Calculated properties

With DFT-HSE06, we obtain for neutral Li in an interstitial position in orthorhombic ordered Si0.5Ge0.3Sn0.2 in Imm2 (30-atom cell, from the pure elements) (remark: doubtful: it includes the strain energy of another functional's geometry) a formation energy of 0.3 eV. Calculations on a neutral Hf vacancy defect (site 2 of 2) in tetragonal Ba1 Hf3 O9 Sr2 in P4/mmm (30-atom cell, from the pure elements) with DFT-r2SCAN yield a formation energy of 18.3 eV. With DFT-r2SCAN, we obtain for a neutral Ag vacancy defect (next to 6 Ag, 5 Au and 1 Pt) in triclinic Ag4 Au3 Pt1 in P-1 (32-atom cell, from the pure elements) a formation energy of 0.7 eV. Calculations on a neutral Pd vacancy defect (site 2 of 3) in monoclinic In6 Pd5 in C2/m (33-atom cell, Pd-rich) with DFT-HSE06 (remark: doubtful: it includes the strain energy of another functional's geometry) yield a formation energy of 1.4 eV. With DFT-r2SCAN, we obtain for neutral antisite Rh on the Si sublattice in tetragonal Rh2 Sc1 Si1 in I4/mmm (32-atom cell, from the pure elements) a formation energy of 1.0 eV. Calculations on a neutral H vacancy (site 1 of 3) in Be2H3BO5 in P1 (33-atom cell, from the pure elements) with rVV10 yield a formation energy of 3.1 eV. Calculations on a neutral Tl vacancy defect in monoclinic Hf1 Pb1 S4 Tl2 in C2/c (32-atom cell, from the pure elements) with r2SCAN+rVV10 yield a formation energy of 1.6 eV. Calculations on neutral C in an interstitial position in tetragonal Ca1 Ge1 Ta1 in P4/nmm (24-atom cell, from the pure elements) with DFT-PBEsol yield a formation energy of -0.5 eV. With DFT-PBEsol, we obtain for neutral antisite vanadium on the Nb sublattice in cubic In1 Nb1 V4 in F-43m (24-atom cell, from the pure elements) a formation energy of 0.7 eV. With PET-OMAD-S (machine-learned potential), we obtain for a neutral S vacancy defect (next to 3 Mo and 1 Y) in Chevrel-phase YMo6S8 (30-atom cell, from the pure elements) a formation energy of 3.3 eV. With PET-OMAD-S (machine-learned potential), we obtain for neutral antisite Sn on the Si sublattice in hexagonal Si1 Sn3 Zr5 in P6_3/mcm (36-atom cell, from the pure elements) a formation energy of 1.4 eV. With BEEF-vdW, we obtain for a neutral native Ca interstitial in orthorhombic Ag4 Ca1 P2 in Cmmm (35-atom cell, from the pure elements) (remark: doubtful: it includes the strain energy of another functional's geometry) a formation energy of 3.9 eV. With PET-MAD-S 1.6 (machine-learned potential), we obtain for neutral N in an interstitial position in tetragonal Cu1 Ru4 Ti5 in P4/m (30-atom cell, from the pure elements) a formation energy of -1.6 eV. Calculations on a neutral Cs vacancy in CsGeBrI2 in P1 (30-atom cell, from the pure elements) with DFT-r2SCAN (remark: doubtful: it includes the strain energy of another functional's geometry) yield a formation energy of 3.7 eV. With DFT-HSE06, we obtain for neutral antisite Pt on the Nb sublattice in tetragonal Nb2 Ni1 Pt1 in P4/mmm (32-atom cell, from the pure elements) (remark: doubtful: it includes the strain energy of another functional's geometry) a formation energy of -0.1 eV. Calculations on a neutral Hf vacancy (site 2 of 4) in VHf4TaC6 in P1 (36-atom cell, from the pure elements) with PET-OMat-S (machine-learned potential) yield a formation energy of 7.0 eV. With SevenNet-l3i5 (machine-learned potential), we obtain for a neutral Zr vacancy defect (site 4 of 5) in tetragonal Al3 Sc1 Zr12 in P4/mmm (32-atom cell, from the pure elements) a formation energy of 1.7 eV. With DFT-PBEsol, we obtain for a neutral Rh vacancy defect in cubic Cu4 Rh1 Ta1 in F-43m (24-atom cell, from the pure elements) a formation energy of 3.5 eV. Calculations on a neutral Ca-on-In antisite in CaPd4In2Sn in R-3m (32-atom cell, from the pure elements) with r2SCAN-L (remark: doubtful: it includes the strain energy of another functional's geometry) yield a formation energy of -0.2 eV. Calculations on a neutral native Au interstitial in monoclinic Al2 Au4 Sr3 in C2/m (27-atom cell, from the pure elements) with DFT-HSE06 (remark: doubtful: it includes the strain energy of another functional's geometry) yield a formation energy of 0.4 eV. Calculations on neutral antisite Zr on the Ti sublattice in a sheet of ordered Zr0.25Ti0.75Te2 (36-atom cell, from the pure elements) with DFT-PBEsol yield a formation energy of -0.5 eV. Calculations on a neutral Ni vacancy defect in tetragonal Ag2 Cu4 Ni1 in I4mm (35-atom cell, from the pure elements) with DFT-HSE06 (remark: doubtful: it includes the strain energy of another functional's geometry) yield a formation energy of 0.4 eV. With DFT-HSE06, we obtain for neutral antisite Fe on the vanadium sublattice (site 2 of 3) in tetragonal Fe1 Mo1 V6 in P4/mmm (32-atom cell, from the pure elements) (remark: doubtful: it includes the strain energy of another functional's geometry) a formation energy of 0.5 eV. Calculations on a neutral Ga vacancy defect in tetragonal Cu1 Ga1 Si2 Sr1 in I-4m2 (25-atom cell, from the pure elements) with AM05 (remark: doubtful: it includes the strain energy of another functional's geometry) yield a formation energy of 0.9 eV.